compound & space group & method & result \\
\hline
tetragonal BaGd$_{2}$PtO$_{5}$ & P4/mbm & r²SCAN & net magnetization 0.00 μB/atom \\
TlGaO2 & Ima2 & r²SCANh & E$_{f}$ -1.58 eV/atom \\